Computed values

When gaseous GaF3(OMe2)⁻ (doublet, in loosely held pieces, anion of: (dimethyl ether)trifluorogallium) is calculated with ωB97X-D3(BJ), the d_min(Ga–F) is 1.829 Å and the Ga-O internuclear distance is 4.582 Å.